Relaxed structures from a DFT study of interstitial Na at the Cd core of the 30° Shockley partial in CdTe (F-43m)

They can include metastable forms and reference structures, such as a clean host or a free molecule. Learned potentials proposed many of the starting structures, and made any amorphous part.

The defect in the dipole's cell (Cd288NaTe288, charge -1), relaxed in r2SCAN:
577
Lattice="24.8616 -22.7179 1.0841 23.4425 22.7179 -1.3517 0 0 18.5481" pbc="T T T"
Cd 33.176 11.873 -0.656
Cd 17.081 11.768 -0.559
Te 27.884 7.087 -0.464
Cd 22.484 8.002 -0.458
Cd 30.543 8.056 -0.526
Te 22.475 10.847 -0.491
Te 30.517 10.883 -0.549
Cd 25.151 11.805 -0.489
Te 17.119 14.627 -0.55
Te 25.17 14.644 -0.456
Cd 19.809 15.567 -0.467
Cd 27.848 15.615 -0.499
Cd 27.958 4.254 -0.366
Te 19.873 18.414 -0.372
Te 27.895 18.448 -0.41
Cd 22.565 19.378 -0.36
Cd 25.506 0.469 -0.161
Na 36.702 0.937 -0.222
Cd 17.446 0.377 -0.064
Te 20.35 -4.254 0.122
Cd 31.089 -3.376 0.095
Te 36.636 -4.192 0.184
Te 17.762 -8.041 0.349
Cd 36.602 -7.066 0.307
Cd 15.044 -3.248 0.346
Cd 12.416 -7.077 0.621
Cd 39.336 -3.245 0.632
Te 9.735 -8.03 0.739
Te 12.398 -4.28 0.694
Cd 7.133 -3.276 0.857
Te 47.583 -0.495 0.869
Cd 44.931 0.467 0.936
Te 7.234 -0.443 0.969
Te 39.376 -0.408 0.995
Cd 4.599 0.507 1.097
Te 4.87 3.34 1.336
Cd 7.592 4.263 1.34
Cd 39.863 4.337 1.376
Te 7.653 7.116 1.439
Te 39.913 7.154 1.434
Cd 10.37 7.992 1.546
Te 13.115 3.182 1.612
Te 37.19 3.448 1.605
Cd 34.536 8.125 1.645
Te 34.529 10.939 1.649
Cd 13.065 11.81 1.63
Te 15.757 7.041 1.723
Cd 15.773 4.174 1.774
Te 31.903 7.091 1.775
Cd 18.437 7.979 1.809
Te 18.44 10.836 1.764
Te 26.502 10.866 1.827
Cd 21.12 11.783 1.824
Cd 29.173 11.832 1.775
Te 29.179 14.663 1.812
Te 21.263 3.302 1.922
Te 29.324 3.292 1.948
Cd 31.976 4.259 1.892
Te 23.857 7.08 1.865
Cd 26.527 8.029 1.854
Te 21.15 14.63 1.851
Cd 23.832 15.589 1.864
Cd 26.574 19.406 1.915
Te 34.741 -0.496 1.965
Cd 13.592 0.309 1.985
Cd 23.929 4.239 1.956
Te 23.89 18.43 1.953
Te 18.867 -0.486 2.249
Te 26.851 -0.493 2.168
Cd 21.503 0.473 2.16
Cd 29.503 0.464 2.158
Te 24.372 -4.26 2.372
Te 32.48 -4.276 2.423
Cd 19.004 -3.31 2.448
Cd 27.041 -3.326 2.358
Cd 35.155 -3.299 2.428
Te 21.697 -19.42 2.544
Cd 24.378 -18.447 2.46
Te 24.463 -15.609 2.538
Cd 27.149 -14.659 2.505
Te 27.171 -11.816 2.523
Cd 29.858 -10.886 2.534
Te 21.776 -8.034 2.543
Te 29.844 -8.04 2.483
Cd 24.447 -7.094 2.48
Cd 32.533 -7.127 2.538
Cd 19.151 -14.635 2.644
Te 35.244 -11.857 2.61
Cd 21.812 -10.864 2.575
Te 37.941 -8.036 2.642
Te 16.368 -4.289 2.629
Te 19.138 -11.812 2.676
Cd 16.418 -7.1 2.677
Cd 40.636 -7.125 2.843
Cd 13.772 -10.859 2.861
Te 13.752 -8.046 2.921
Te 40.694 -4.269 2.921
Cd 37.232 0.758 2.901
Cd 11.122 -3.277 3.04
Cd 43.401 -3.34 3.032
Cd 8.409 -7.073 3.065
Te 8.438 -4.254 3.155
Te 43.569 -0.499 3.228
Te 11.186 -0.472 3.328
Cd 8.578 0.541 3.268
Te 3.266 -0.47 3.405
Cd 40.884 0.418 3.351
Cd 0.616 0.484 3.461
Te 41.133 3.268 3.658
Te 8.946 3.351 3.665
Cd 38.58 8.11 3.765
Cd 11.716 4.185 3.86
Te 11.698 7.053 3.888
Te 35.899 7.205 3.941
Cd 35.95 4.393 4.018
Cd 14.394 7.965 4.037
Te 14.402 10.839 3.961
Cd 33.179 11.875 3.977
Te 17.207 3.284 4.136
Te 19.813 7.071 4.14
Cd 30.555 8.049 4.096
Te 22.475 10.853 4.144
Te 30.521 10.879 4.083
Cd 17.087 11.774 4.076
Cd 25.152 11.808 4.146
Te 17.118 14.631 4.079
Cd 27.848 15.618 4.136
Te 33.348 3.272 4.173
Cd 19.876 4.224 4.229
Te 27.891 7.086 4.168
Cd 22.489 8.01 4.179
Te 25.17 14.647 4.178
Cd 19.806 15.571 4.169
Te 27.894 18.451 4.221
Te 25.308 3.301 4.281
Cd 27.968 4.251 4.259
Te 19.872 18.418 4.262
Cd 22.563 19.383 4.278
Cd 33.551 0.421 4.412
Te 14.9 -0.504 4.496
Te 22.864 -0.48 4.488
Te 30.875 -0.498 4.469
Cd 25.513 0.471 4.48
Cd 17.52 0.473 4.57
Cd 28.401 -18.437 4.742
Te 28.413 -4.263 4.685
Cd 23.02 -3.31 4.688
Cd 31.091 -3.329 4.72
Te 25.706 -19.398 4.768
Te 28.489 -15.592 4.82
Cd 31.189 -14.662 4.846
Cd 25.825 -10.875 4.841
Te 25.803 -8.035 4.8
Cd 28.482 -7.104 4.795
Te 20.366 -4.261 4.766
Te 36.632 -4.145 4.789
Cd 20.356 -18.465 4.866
Te 20.458 -15.627 4.948
Cd 23.133 -14.66 4.862
Te 23.147 -11.822 4.888
Te 31.217 -11.809 4.855
Cd 33.919 -10.897 4.93
Te 33.927 -8.03 4.86
Cd 20.43 -7.086 4.866
Cd 36.599 -7.018 4.93
Cd 15.025 -3.282 4.946
Cd 17.8 -10.864 5.005
Te 17.769 -8.046 4.99
Te 15.122 -11.791 5.167
Cd 12.419 -7.087 5.256
Cd 39.367 -3.348 5.267
Te 9.735 -8.027 5.376
Te 12.393 -4.28 5.353
Cd 7.135 -3.281 5.483
Te 47.584 -0.491 5.503
Te 7.248 -0.447 5.591
Cd 44.923 0.461 5.555
Cd 37.31 0.721 5.557
Cd 4.612 0.509 5.727
Te 39.823 -0.579 5.795
Cd 12.492 0.305 5.827
Te 4.879 3.341 5.969
Cd 7.606 4.257 5.996
Cd 39.904 4.351 5.986
Te 7.658 7.111 6.084
Te 39.934 7.168 6.063
Te 13.029 3.173 6.179
Cd 10.379 7.971 6.228
Te 37.259 3.466 6.339
Cd 34.542 8.129 6.26
Te 34.53 10.944 6.285
Cd 13.058 11.816 6.262
Cd 15.739 4.081 6.429
Te 15.733 6.978 6.363
Te 31.907 7.096 6.407
Cd 18.404 7.954 6.447
Te 18.43 10.816 6.399
Cd 29.174 11.83 6.404
Te 29.175 14.66 6.446
Cd 31.984 4.261 6.455
Te 23.861 7.083 6.5
Cd 26.532 8.031 6.482
Te 26.502 10.867 6.461
Cd 21.109 11.771 6.46
Te 21.147 14.621 6.484
Cd 23.828 15.585 6.499
Te 21.271 3.304 6.563
Te 29.33 3.3 6.579
Cd 23.936 4.244 6.587
Te 23.893 18.427 6.587
Cd 26.578 19.406 6.551
Te 26.873 -0.484 6.804
Te 34.973 -0.431 6.767
Cd 21.513 0.473 6.793
Cd 29.529 0.47 6.77
Te 18.877 -0.478 6.881
Te 24.382 -4.251 7.014
Te 32.508 -4.246 7.041
Cd 27.052 -3.317 6.995
Cd 24.377 -18.446 7.088
Cd 27.152 -14.652 7.138
Te 29.857 -8.024 7.117
Cd 24.454 -7.085 7.117
Cd 18.99 -3.306 7.068
Cd 35.183 -3.256 7.056
Te 21.698 -19.423 7.165
Te 24.468 -15.607 7.172
Te 27.177 -11.808 7.158
Cd 21.821 -10.855 7.212
Cd 29.863 -10.872 7.166
Te 21.783 -8.026 7.184
Cd 32.545 -7.099 7.159
Cd 19.169 -14.625 7.274
Te 35.244 -11.872 7.26
Te 19.148 -11.802 7.315
Te 37.935 -8.033 7.264
Cd 16.419 -7.082 7.306
Te 16.356 -4.275 7.26
Cd 13.772 -10.85 7.495
Cd 40.645 -7.178 7.498
Te 13.755 -8.038 7.56
Te 40.712 -4.329 7.587
Cd 8.404 -7.074 7.704
Cd 43.405 -3.365 7.679
Cd 11.081 -3.216 7.669
Te 8.421 -4.258 7.793
Te 43.716 -0.532 7.934
Cd 8.642 0.434 7.907
Te 3.275 -0.47 8.034
Cd 41.121 0.519 8.049
Cd 0.624 0.486 8.091
Te 11.23 -0.484 8.155
Te 8.927 3.289 8.313
Te 41.203 3.337 8.297
Cd 38.59 8.114 8.382
Cd 11.699 4.041 8.519
Te 11.705 6.958 8.541
Cd 35.882 4.437 8.595
Te 35.897 7.238 8.584
Te 14.394 10.826 8.589
Cd 33.178 11.873 8.61
Cd 14.374 7.952 8.659
Cd 30.55 8.055 8.718
Te 30.518 10.884 8.717
Cd 17.085 11.745 8.719
Te 17.128 14.601 8.733
Te 17.193 3.234 8.778
Te 33.302 3.331 8.814
Te 19.806 7.062 8.771
Te 27.887 7.092 8.803
Cd 22.482 8.005 8.809
Te 22.473 10.85 8.779
Cd 25.149 11.807 8.778
Te 25.168 14.646 8.813
Cd 19.815 15.551 8.81
Cd 27.846 15.617 8.77
Te 25.306 3.304 8.916
Cd 19.845 4.211 8.855
Cd 27.964 4.258 8.88
Te 19.888 18.398 8.905
Te 27.893 18.45 8.861
Cd 22.577 19.371 8.919
Te 14.856 -0.557 8.959
Cd 33.525 0.507 9.013
Te 22.865 -0.476 9.126
Te 30.893 -0.492 9.102
Cd 25.516 0.474 9.106
Cd 17.439 0.379 9.205
Te 28.432 -4.252 9.321
Cd 23.014 -3.307 9.323
Cd 31.115 -3.329 9.34
Te 25.704 -19.396 9.4
Cd 28.4 -18.438 9.371
Te 25.814 -8.025 9.436
Cd 28.493 -7.094 9.429
Te 20.355 -4.248 9.397
Te 36.616 -4.18 9.426
Cd 20.435 -18.434 9.506
Te 28.485 -15.592 9.455
Cd 31.181 -14.656 9.479
Cd 23.156 -14.645 9.499
Te 23.16 -11.809 9.526
Te 31.212 -11.803 9.49
Cd 25.838 -10.865 9.478
Te 33.917 -8.02 9.492
Cd 20.428 -7.074 9.502
Te 20.48 -15.602 9.585
Cd 17.801 -10.854 9.637
Cd 33.909 -10.883 9.559
Te 17.766 -8.035 9.623
Cd 36.602 -7.057 9.568
Cd 15.042 -3.246 9.618
Te 15.124 -11.787 9.801
Cd 12.415 -7.075 9.894
Cd 39.329 -3.391 9.88
Te 9.735 -8.029 10.01
Te 12.396 -4.278 9.967
Cd 7.131 -3.274 10.127
Te 47.654 -0.506 10.165
Te 7.232 -0.442 10.242
Te 39.632 -0.524 10.274
Cd 45.024 0.476 10.251
Cd 4.596 0.508 10.369
Te 4.867 3.342 10.607
Cd 7.589 4.262 10.612
Cd 39.964 4.375 10.624
Te 7.652 7.116 10.713
Te 39.928 7.182 10.697
Cd 37.263 0.778 10.774
Cd 10.37 7.991 10.82
Te 13.113 3.182 10.886
Te 37.256 3.529 10.925
Cd 34.532 8.143 10.903
Te 34.527 10.953 10.926
Cd 13.067 11.803 10.899
Cd 15.771 4.174 11.047
Te 15.757 7.041 10.996
Te 31.893 7.127 11.048
Te 18.441 10.831 11.048
Cd 29.171 11.836 11.038
Cd 31.933 4.303 11.096
Te 23.852 7.085 11.134
Cd 18.438 7.974 11.087
Cd 26.521 8.036 11.114
Te 26.499 10.871 11.096
Cd 21.122 11.775 11.1
Te 21.155 14.622 11.131
Te 29.178 14.666 11.081
Cd 23.837 15.582 11.141
Te 21.257 3.305 11.191
Te 29.304 3.303 11.215
Cd 23.922 4.245 11.215
Te 23.897 18.423 11.235
Cd 26.581 19.403 11.192
Cd 13.591 0.309 11.258
Te 26.872 -0.483 11.433
Te 34.887 -0.481 11.406
Cd 21.492 0.477 11.421
Cd 29.523 0.476 11.39
Te 18.859 -0.485 11.518
Te 24.384 -4.251 11.645
Cd 27.054 -3.317 11.626
Cd 24.408 -18.438 11.736
Te 32.505 -4.246 11.685
Cd 19.003 -3.308 11.721
Cd 35.201 -3.347 11.719
Te 21.728 -19.41 11.821
Te 24.476 -15.6 11.814
Cd 27.162 -14.648 11.78
Te 27.18 -11.805 11.797
Cd 21.822 -10.854 11.846
Cd 29.867 -10.871 11.807
Te 21.785 -8.025 11.816
Te 29.857 -8.022 11.756
Cd 24.456 -7.085 11.751
Cd 32.546 -7.107 11.803
Cd 19.173 -14.62 11.907
Te 35.243 -11.857 11.883
Te 19.147 -11.799 11.949
Te 37.942 -8.041 11.905
Cd 16.419 -7.097 11.95
Te 16.367 -4.287 11.902
Cd 13.773 -10.853 12.13
Cd 40.645 -7.16 12.125
Te 13.752 -8.041 12.195
Te 40.707 -4.298 12.202
Cd 8.407 -7.069 12.334
Cd 43.42 -3.371 12.306
Cd 11.121 -3.275 12.313
Te 8.436 -4.25 12.426
Te 43.631 -0.523 12.527
Cd 8.577 0.542 12.541
Te 11.185 -0.47 12.603
Cd 41.018 0.497 12.576
Te 3.289 -0.474 12.692
Cd 0.646 0.487 12.768
Te 41.185 3.309 12.933
Te 8.945 3.352 12.938
Cd 38.593 8.113 13.031
Cd 11.716 4.185 13.134
Cd 35.856 4.425 13.249
Te 11.698 7.053 13.162
Te 35.898 7.22 13.212
Te 14.403 10.838 13.234
Cd 33.171 11.891 13.246
Cd 14.395 7.964 13.311
Te 17.207 3.285 13.409
Te 33.271 3.35 13.441
Te 19.814 7.069 13.418
Te 27.874 7.099 13.438
Cd 30.531 8.071 13.363
Te 22.478 10.851 13.422
Te 30.513 10.897 13.356
Cd 17.087 11.773 13.359
Cd 25.155 11.805 13.421
Te 17.118 14.632 13.372
Cd 19.812 15.56 13.448
Cd 27.852 15.615 13.411
Te 25.288 3.305 13.547
Cd 19.877 4.222 13.505
Cd 27.939 4.268 13.516
Cd 22.49 8.007 13.454
Te 25.174 14.643 13.456
Te 19.878 18.409 13.546
Te 27.899 18.448 13.499
Cd 22.571 19.377 13.558
Te 22.845 -0.484 13.749
Te 30.866 -0.5 13.731
Cd 25.486 0.475 13.719
Cd 33.465 0.548 13.672
Te 14.9 -0.503 13.769
Cd 17.519 0.474 13.844
Cd 28.411 -18.435 14.02
Te 20.363 -4.262 14.038
Te 28.424 -4.254 13.958
Cd 23.018 -3.312 13.957
Cd 31.107 -3.341 13.989
Te 25.716 -19.395 14.053
Cd 20.425 -18.439 14.146
Te 28.491 -15.591 14.097
Cd 31.191 -14.663 14.121
Cd 23.146 -14.649 14.137
Te 31.214 -11.809 14.129
Cd 25.831 -10.868 14.115
Te 25.808 -8.028 14.074
Te 33.915 -8.035 14.134
Cd 20.429 -7.087 14.138
Cd 28.488 -7.098 14.068
Te 36.62 -4.199 14.087
Te 20.466 -15.608 14.223
Te 23.152 -11.813 14.163
Cd 33.915 -10.904 14.203
Cd 36.601 -7.083 14.211
Cd 15.025 -3.281 14.22
Cd 17.801 -10.864 14.276
Te 17.767 -8.047 14.263
Te 15.12 -11.791 14.439
Cd 12.419 -7.083 14.53
Cd 39.337 -3.4 14.518
Te 9.732 -8.014 14.648
Te 12.393 -4.277 14.627
Cd 7.138 -3.281 14.759
Te 47.584 -0.496 14.794
Te 39.63 -0.528 14.875
Te 7.259 -0.447 14.871
Cd 44.933 0.472 14.871
Cd 4.625 0.509 15.015
Cd 12.492 0.307 15.101
Cd 37.203 0.72 15.08
Te 4.884 3.342 15.249
Cd 7.61 4.257 15.272
Cd 39.932 4.333 15.271
Te 39.912 7.146 15.337
Te 7.66 7.112 15.359
Te 13.031 3.175 15.453
Cd 10.381 7.971 15.503
Cd 34.516 8.152 15.518
Cd 13.063 11.806 15.541
Te 37.219 3.454 15.562
Te 15.734 6.979 15.639
Te 34.524 10.96 15.554
Cd 15.741 4.081 15.705
Te 31.883 7.13 15.681
Cd 18.405 7.954 15.725
Te 18.431 10.817 15.68
Te 26.502 10.866 15.74
Cd 21.112 11.769 15.738
Cd 29.172 11.831 15.687
Te 29.176 14.661 15.724
Te 21.269 3.3 15.839
Te 29.283 3.309 15.844
Cd 31.911 4.309 15.754
Te 23.859 7.08 15.778
Cd 26.527 8.031 15.765
Te 21.15 14.619 15.765
Cd 23.832 15.582 15.777
Cd 26.582 19.402 15.828
Cd 23.933 4.241 15.867
Te 23.897 18.424 15.867
Te 34.868 -0.489 16.016
Cd 29.44 0.484 15.984
Te 26.811 -0.498 16.053
Cd 21.511 0.47 16.065
Te 18.875 -0.48 16.154
Te 24.372 -4.261 16.285
Te 32.498 -4.248 16.328
Cd 18.988 -3.308 16.341
Cd 27.042 -3.329 16.266
Cd 24.39 -18.443 16.375
Cd 27.152 -14.652 16.415
Te 27.175 -11.809 16.433
Cd 29.863 -10.876 16.442
Te 29.853 -8.026 16.393
Cd 24.446 -7.095 16.39
Cd 32.543 -7.111 16.442
Cd 35.2 -3.375 16.388
Te 21.707 -19.417 16.462
Te 24.466 -15.605 16.45
Te 35.246 -11.871 16.533
Cd 21.812 -10.865 16.486
Te 21.775 -8.035 16.457
Te 16.354 -4.277 16.533
Cd 19.155 -14.637 16.552
Te 19.137 -11.815 16.589
Te 37.941 -8.041 16.551
Cd 16.419 -7.083 16.58
Cd 13.772 -10.85 16.77
Te 13.754 -8.039 16.833
Cd 40.635 -7.131 16.771
Te 40.678 -4.268 16.866
Cd 43.395 -3.364 16.946
Cd 11.084 -3.215 16.945
Cd 8.404 -7.072 16.982
Te 8.424 -4.256 17.07
Te 43.564 -0.515 17.163
Cd 8.65 0.435 17.186
Te 3.274 -0.472 17.314
Cd 40.935 0.48 17.328
Te 11.238 -0.483 17.433
Cd 0.625 0.484 17.38
Te 8.931 3.29 17.589
Te 41.156 3.309 17.588
Cd 38.598 8.107 17.676
Cd 11.702 4.043 17.794
Te 11.708 6.96 17.816
Te 35.885 7.258 17.829
Cd 35.826 4.483 17.92
Cd 14.376 7.954 17.936
Te 14.396 10.829 17.87
Te 19.809 7.059 18.047
Te 17.195 3.233 18.054
Te 33.258 3.318 18.06
Cd 19.848 4.207 18.134
Te 14.863 -0.557 18.237
Te 25.302 3.299 18.196
Te 30.709 -0.551 18.329
Cd 33.27 0.492 18.293
Te 22.855 -0.482 18.402
Te 28.402 -4.278 18.595
Cd 23.008 -3.313 18.596
Te 25.707 -19.399 18.686
Cd 28.403 -18.439 18.651
Te 28.483 -15.594 18.731
Te 25.797 -8.041 18.711
Cd 28.476 -7.118 18.707
Cd 20.395 -18.447 18.787
Cd 23.136 -14.657 18.775
Cd 31.18 -14.659 18.753
Te 23.145 -11.822 18.8
Te 31.211 -11.807 18.764
Cd 25.825 -10.88 18.753
Cd 33.909 -10.889 18.833
Te 33.915 -8.026 18.771
Cd 20.423 -7.08 18.777
Te 20.457 -15.615 18.863
Cd 17.797 -10.86 18.915
Te 15.119 -11.795 19.074
